r²SCAN gives Ca2PtScO6 [P2_1/c, monoclinic] a plasma frequency of 1.19 eV, a rms Fermi velocity of 1.22 ×10⁵ m/s, a resistivity times mean free path of 46.6 ×10⁻¹⁶ Ω m², a lowest plasma frequency of 1.05 eV, a highest plasma frequency of 1.31 eV and a resistivity times mean free path along best axis of 42.0 ×10⁻¹⁶ Ω m². r²SCAN gives HfPtAu [I4mm] a plasma frequency of 4.70 eV, a rms Fermi velocity of 6.97 ×10⁵ m/s, a resistivity times mean free path of 16.0 ×10⁻¹⁶ Ω m², a lowest plasma frequency of 4.17 eV, a highest plasma frequency of 4.94 eV and a resistivity times mean free path along best axis of 15.0 ×10⁻¹⁶ Ω m². r²SCAN gives Li2PdGa [F-43m, cubic] a plasma frequency of 7.60 eV, a rms Fermi velocity of 9.42 ×10⁵ m/s and a resistivity times mean free path of 8.26 ×10⁻¹⁶ Ω m². r²SCAN gives Ca2CoRhSn4 [Amm2, orthorhombic] a plasma frequency of 2.95 eV, a rms Fermi velocity of 4.16 ×10⁵ m/s, a resistivity times mean free path of 25.4 ×10⁻¹⁶ Ω m², a lowest plasma frequency of 2.82 eV, a highest plasma frequency of 3.04 eV and a resistivity times mean free path along best axis of 24.3 ×10⁻¹⁶ Ω m². r²SCAN gives MnNi2ZnN [P4/mmm, tetragonal] a plasma frequency of 3.11 eV, a rms Fermi velocity of 3.02 ×10⁵ m/s, a resistivity times mean free path of 17.0 ×10⁻¹⁶ Ω m², a lowest plasma frequency of 2.85 eV, a highest plasma frequency of 3.23 eV and a resistivity times mean free path along best axis of 15.9 ×10⁻¹⁶ Ω m². r²SCAN predicts that CaCdGe [P-62m, hexagonal] has a plasma frequency of 0.91 eV, a rms Fermi velocity of 4.52 ×10⁵ m/s, a resistivity times mean free path of 292 ×10⁻¹⁶ Ω m², a lowest plasma frequency of 0.78 eV, a highest plasma frequency of 1.11 eV and a resistivity times mean free path along best axis of 218 ×10⁻¹⁶ Ω m². r²SCAN gives TiCo6Si6 [P6/mmm, hexagonal] a plasma frequency of 3.40 eV, a rms Fermi velocity of 4.06 ×10⁵ m/s, a resistivity times mean free path of 18.4 ×10⁻¹⁶ Ω m², a lowest plasma frequency of 2.16 eV, a highest plasma frequency of 5.03 eV and a resistivity times mean free path along best axis of 8.82 ×10⁻¹⁶ Ω m². r²SCAN gives La3Ru2Cu4 [C2/m] a plasma frequency of 2.84 eV, a rms Fermi velocity of 3.42 ×10⁵ m/s, a resistivity times mean free path of 22.1 ×10⁻¹⁶ Ω m², a lowest plasma frequency of 2.16 eV, a highest plasma frequency of 3.52 eV and a resistivity times mean free path along best axis of 15.1 ×10⁻¹⁶ Ω m². r²SCAN gives Hf5Mn4Zn [P4/mmm, tetragonal] a plasma frequency of 3.62 eV, a rms Fermi velocity of 3.14 ×10⁵ m/s, a resistivity times mean free path of 13.1 ×10⁻¹⁶ Ω m², a lowest plasma frequency of 2.67 eV, a highest plasma frequency of 4.02 eV and a resistivity times mean free path along best axis of 10.7 ×10⁻¹⁶ Ω m². r²SCAN gives ScAu3Al7 [R-3c, rhombohedral] a plasma frequency of 3.52 eV, a rms Fermi velocity of 6.50 ×10⁵ m/s, a resistivity times mean free path of 27.2 ×10⁻¹⁶ Ω m², a lowest plasma frequency of 2.29 eV, a highest plasma frequency of 3.99 eV and a resistivity times mean free path along best axis of 21.9 ×10⁻¹⁶ Ω m². r²SCAN predicts that Mn2AsP [P-6m2, hexagonal] has a plasma frequency of 3.14 eV, a rms Fermi velocity of 3.66 ×10⁵ m/s, a resistivity times mean free path of 20.3 ×10⁻¹⁶ Ω m², a lowest plasma frequency of 3.10 eV, a highest plasma frequency of 3.16 eV and a resistivity times mean free path along best axis of 17.3 ×10⁻¹⁶ Ω m². r²SCAN predicts that Rb2Am3O6 [C2/m, monoclinic] has a plasma frequency of 1.37 eV, a rms Fermi velocity of 1.98 ×10⁵ m/s, a resistivity times mean free path of 57.9 ×10⁻¹⁶ Ω m², a lowest plasma frequency of 0.11 eV, a highest plasma frequency of 1.68 eV and a resistivity times mean free path along best axis of 36.0 ×10⁻¹⁶ Ω m². r²SCAN gives MoPt2Ge2Si [Pmc2_1, orthorhombic] a plasma frequency of 3.47 eV, a rms Fermi velocity of 5.96 ×10⁵ m/s, a resistivity times mean free path of 25.3 ×10⁻¹⁶ Ω m², a lowest plasma frequency of 2.48 eV, a highest plasma frequency of 4.03 eV and a resistivity times mean free path along best axis of 20.2 ×10⁻¹⁶ Ω m². r²SCAN gives W5RuIr4 [P4/mmm, tetragonal] a plasma frequency of 6.83 eV, a rms Fermi velocity of 7.19 ×10⁵ m/s, a resistivity times mean free path of 8.04 ×10⁻¹⁶ Ω m², a lowest plasma frequency of 4.76 eV, a highest plasma frequency of 7.65 eV and a resistivity times mean free path along best axis of 6.29 ×10⁻¹⁶ Ω m². r²SCAN gives Mg2MoPt9 [P4/mmm, tetragonal] a plasma frequency of 3.76 eV, a rms Fermi velocity of 3.36 ×10⁵ m/s, a resistivity times mean free path of 13.1 ×10⁻¹⁶ Ω m², a lowest plasma frequency of 2.55 eV, a highest plasma frequency of 4.24 eV and a resistivity times mean free path along best axis of 10.5 ×10⁻¹⁶ Ω m². r²SCAN gives ZrTi2Ga [P2/m, monoclinic] a plasma frequency of 2.35 eV, a rms Fermi velocity of 2.19 ×10⁵ m/s, a resistivity times mean free path of 21.4 ×10⁻¹⁶ Ω m², a lowest plasma frequency of 1.61 eV, a highest plasma frequency of 3.23 eV and a resistivity times mean free path along best axis of 12.9 ×10⁻¹⁶ Ω m². r²SCAN predicts that Ti5NbSn2 [P-4m2, tetragonal] has a plasma frequency of 2.68 eV, a rms Fermi velocity of 2.32 ×10⁵ m/s, a resistivity times mean free path of 17.5 ×10⁻¹⁶ Ω m², a lowest plasma frequency of 2.66 eV, a highest plasma frequency of 2.71 eV and a resistivity times mean free path along best axis of 17.1 ×10⁻¹⁶ Ω m². r2SCAN+rVV10 gives LaRhBr [R-3m, rhombohedral] a plasma frequency of 0.26 eV, a rms Fermi velocity of 1.70 ×10⁵ m/s, a lowest plasma frequency of 0.22 eV and a highest plasma frequency of 0.27 eV. r²SCAN predicts that ScAu4In [Cmmm] has a plasma frequency of 4.95 eV, a rms Fermi velocity of 6.92 ×10⁵ m/s, a resistivity times mean free path of 14.9 ×10⁻¹⁶ Ω m², a lowest plasma frequency of 4.53 eV, a highest plasma frequency of 5.21 eV and a resistivity times mean free path along best axis of 13.8 ×10⁻¹⁶ Ω m². r2SCAN+rVV10 predicts that Ca5YSe6 [C2/m, monoclinic] has a plasma frequency of 2.82 eV, a rms Fermi velocity of 6.09 ×10⁵ m/s, a resistivity times mean free path of 38.3 ×10⁻¹⁶ Ω m², a lowest plasma frequency of 2.73 eV, a highest plasma frequency of 2.98 eV and a resistivity times mean free path along best axis of 34.8 ×10⁻¹⁶ Ω m². r²SCAN predicts that Sc2MgH2 [I4/mmm, tetragonal] has a plasma frequency of 3.45 eV, a rms Fermi velocity of 4.48 ×10⁵ m/s, a resistivity times mean free path of 18.7 ×10⁻¹⁶ Ω m², a lowest plasma frequency of 2.34 eV, a highest plasma frequency of 3.89 eV and a resistivity times mean free path along best axis of 14.5 ×10⁻¹⁶ Ω m². r²SCAN gives Nb5Mo4Mn [P4/mmm, tetragonal] a plasma frequency of 5.34 eV, a rms Fermi velocity of 5.29 ×10⁵ m/s, a resistivity times mean free path of 10.1 ×10⁻¹⁶ Ω m², a lowest plasma frequency of 3.14 eV, a highest plasma frequency of 6.15 eV and a resistivity times mean free path along best axis of 7.77 ×10⁻¹⁶ Ω m². r²SCAN gives ScTiSnC [P6_3mc, hexagonal] a plasma frequency of 3.61 eV, a rms Fermi velocity of 5.33 ×10⁵ m/s, a resistivity times mean free path of 20.5 ×10⁻¹⁶ Ω m², a lowest plasma frequency of 1.18 eV, a highest plasma frequency of 4.34 eV and a resistivity times mean free path along best axis of 14.3 ×10⁻¹⁶ Ω m². r²SCAN gives Pd4Pt5Ag2 [C2/m] a plasma frequency of 4.29 eV, a rms Fermi velocity of 3.15 ×10⁵ m/s, a resistivity times mean free path of 9.71 ×10⁻¹⁶ Ω m², a lowest plasma frequency of 2.93 eV, a highest plasma frequency of 5.90 eV and a resistivity times mean free path along best axis of 5.72 ×10⁻¹⁶ Ω m².